According to LAK on r²SCAN geometries, an O atom (neighbours Ga at 1.88 Å (which has 4 O), In at 2.09 Å (6 O), In at 2.21 Å (4 O); 2.35 Å from the defect) at an O vacancy with one H 2.1 Å away (charge -1; as H on metal; the missing O was bonded to 1 In and 2 Ga; the metals nearest to the vacant site are Ga at 1.4 Å, In at 1.7 Å, Ga at 2.5 Å, Ga at 3.4 Å and Ga at 3.4 Å) in amorphous In-Ga oxide (In:Ga = 1:1) (remark: such values missed their lab check; a learned potential made the glass; the structure isn't a minimum in HSE06; metals trap two of the electrons, and in HSE06 such forms are almost never as stable as charge +1) has a ¹⁷O quadrupole coupling C_Q (eQV_zz/h) of 2.73 MHz and a quadrupole asymmetry parameter η of 0.12.
According to optB88-vdW//rev-vdW-DF2, TiI₂* → TiI* + I* on Si/Ti-terminated Ti₅Si₃(0001) (remark: the same calculation in rev-vdW-DF2 missed its lab check) has a forward barrier Ea,fwd, referenced to the adsorbed reactant of 0.05 eV.
According to HSE06 on r²SCAN geometries, a Zn atom (bonded to 4 O; 3.57 Å from the defect) at an O vacancy with one H 2.0 Å away (charge -1; as H on metal; the missing O was bonded to 1 In and 2 Ga; the metals nearest to the vacant site are Ga at 1.5 Å, In at 1.6 Å, Ga at 2.3 Å, Ga at 3.3 Å and Zn at 3.6 Å) in amorphous In-Ga-Zn-O (In:Ga:Zn = 1:4:1) (remark: such values missed their lab check; a learned potential made the glass; metals trap two of the electrons, and in HSE06 such forms are almost never as stable as charge +1) has a QCC C_Q for Zn-67 of 31.4 MHz.
At the optB86b-vdW on r²SCAN geometries level, Be_C in W₂C [P3̄1m, No. 162] (lowest-energy inequivalent site) (remark: not checked against measurements) shows a heat of solution of beryllium (references: bulk Be, diamond-phase carbon) of 1.65 eV.
According to HSE06 on r²SCAN geometries, Zn₂SnO₄ (P₄₁₂₂) with 6.25% of the Zn sites occupied by Ti (1.5×10²¹ cm⁻³) (neutral dopant in a periodic supercell, site coordinated by 6 O, undoped r2SCAN lattice parameters, site symmetry 2, without SOC) (remark: this method missed its lab check) has a computed shift in bandgap energy from the undoped to the doped crystal (host-like band edges) of -0.057 eV.
At the harmonic transition-state theory on r²SCAN+rVV10//rev-vdW-DF2 level, the reaction Ir(EtCp)(chd)* → Ir(cyclo[CH2CHCHCHCHCH])(EtCp)* + H* on Ir(211) (chd: 1,3-cyclohexadiene) (remark: the same calculation in rev-vdW-DF2 missed its lab check on barriers; an adsorbate's ring lies on the surface, and has nearly left its metal; DFT didn't follow the whole path) shows a log10 of the forward rate coefficient in s⁻¹ at 200 °C of 11.1, a log10 of the forward rate coefficient in s⁻¹ at 300 °C of 11.4, a log10 of the forward rate coefficient in s⁻¹ at 400 °C of 11.6 and a log10 of the reverse rate constant in s⁻¹ at 300 °C, per site at unit coverages of -2.3.
At the B3LYP-D4/C-PCM level, the second transition state in the aqueous cleavage of the Ge-O bond of Ge(OH)3-OGe(OH)3 (a cluster model of GeO2) by oxalic acid (3 further explicit waters, etchant at 1 mol/L, associative path; at this point: H transfer) shows a Ge–O distance to the leaving group of 1.783 Å and an imaginary frequency magnitude of 588 cm^-1.
At the DFT (r2SCAN) level, a Zn atom (bonded to 4 O; 3.27 Å from the defect) at interstitial H (charge -1; as H on metal; nearest metals Zn at 1.7 Å, Zn at 1.8 Å, Zn at 2.8 Å, Zn at 3.3 Å and Zn at 3.4 Å) in amorphous ternary oxide containing gallium and zinc in a mole ratio of 1 to 5 (remark: such values missed their lab check; a learned potential made the glass; usually not the lowest form at this charge) shows a QCC C_Q for Zn-67 of 19.4 MHz and a quadrupole asymmetry parameter η of 0.74.